{"formula": "clean (0001) surface of β-Si3N4", "case": "N atom (in C10H29N5Ta; bonded to 2 C and Ta; N-C 1.45 to 1.46 Å, N-Ta 2.06 Å; one of 2 alike) of reacted Ta(NMe2)5 (split into C8H23N4Ta (on N and Si), H (on N) and C2H6N (on Si)), coverage 0.67 per nm²", "xc": "HSE06 ΔSCF on r²SCAN+rVV10 geometries", "remark": "not checked against measurements; the surface is metastable, as it has a lower form; other products may be lower", "core-level N 1s binding-energy shift (relative to N bonded to 2 C and Ta in gaseous Ta(NMe2)5, a mean over 5 such atoms) [eV]": 1.04}
{"formula": "amorphous multicomponent oxide with In, Ga and Zn cations in a mole ratio of 3:1:1", "case": "In atom (bonded to 7 O; 3.98 Å from the defect) at an O vacancy holding one H (charge -1; as H on metal; the missing O was bonded to 2 In and 2 Zn; nearest metals Zn at 1.9 Å, In at 2.2 Å, In at 2.3 Å, Zn at 2.3 Å and Zn at 3.0 Å)", "xc": "HSE06 on r²SCAN geometries", "remark": "such values missed their lab check, which had only other elements; a learned potential made the glass; it may ionize in a larger cell; metals trap two of the electrons, and in HSE06 such forms are almost never as stable as charge +1; the sign means little, as η is near 1", "quadrupole coupling C_Q of ¹¹⁵In [MHz]": -153}
{"formula": "an O vacancy with 2 La in place of 2 Hf beside it near the interface of amorphous HfO2 on monolayer WS2", "case": "1.1 Å into the amorphous HfO2 from interface 1", "xc": "HSE06+D3(BJ)", "remark": "one site in one model; a nearby site is lower; a lower state of another sort isn't counted; involves a charge at which the stack's own anions bond to each other; this method missed its lab check", "transition level above valence band of monolayer WS2 (+2/0) [eV]": 0.08}
{"formula": "the reaction CoCl2* → CoCl* + Cl* on Co/Si-terminated CoSi(100) precovered with 8.5 Cl per nm²", "case": "1.17 nm² cell", "xc": "harmonic transition-state theory on rev-vdW-DF2", "remark": "this method missed its lab check on clean surfaces' barriers; the barrier may be too high, as the path starts above the reactants' lowest state; the surface itself rearranges; the layer rearranges into a higher form than its reference, and a lower one may exist; any barrier to entering the layer is left out; only an estimate, as no saddle converged", "log10 of the reaction probability per collision from the gas (300 °C, if the layer doesn't block it)": -7.0}